DFT results

Cu(110) surface carrying 1.4 adsorbed chlorine atoms per nm², with no termination before adsorption, removal of one surface atom as CuCl(g), 0.72 nm^2 surface supercell; rev-vdW-DF2//r2SCAN+rVV10 (remark: not checked against measurements; an upper bound); energy required for removal at the least strongly held site found, any ligands being taken from the surface: 3.73 eV
initially unpassivated, dimerized silicon (100) in the buckled p(2×2) structure, after adsorbing 1.7 bromine atoms per nm², removal of one surface atom as SiBr(g), 1.18 nm^2 surface supercell; HSE06//r2SCAN+rVV10 (remark: not checked against measurements; an upper bound); energy required for removal at the least strongly held site found, any ligands being taken from the surface: 5.86 eV
initially bare Si0.5Ge0.5(100), with buckled dimers (p(2×2)), after adsorbing 4.9 HCl per nm², removal of one surface atom as SiCl4(g), 1.23 nm^2 surface supercell; RPBE//r2SCAN+rVV10 (remark: not checked against measurements; a rebuilt layer, which a real surface needn't reach; an upper bound; one random arrangement of the alloy); energy required for removal at the least strongly held site found, any ligands being taken from the surface: 1.60 eV
initially bare Ge(100), with buckled dimers (p(2×2)), after adsorbing 7.8 F per nm², removal of one surface atom as GeF(g), 1.28 nm² cell; rev-vdW-DF2//r2SCAN+rVV10 (remark: not checked against measurements; a rebuilt layer, which a real surface needn't reach; an upper bound); energy required for removal at the least strongly held site found, any ligands being taken from the surface: 3.40 eV
hydroxylated wurtzite ZnO(0001), with 5.6 bridging OH per nm², after adsorbing 1.8 HF per nm², removal of one surface atom as H2O(g), 1.08 nm² cell; RPBE//r2SCAN+rVV10 (remark: not checked against measurements; a rebuilt layer, which a real surface needn't reach; an upper bound; the polar slab has an unscreened field); energy required for removal at the least strongly held site found, any ligands being taken from the surface: 0.68 eV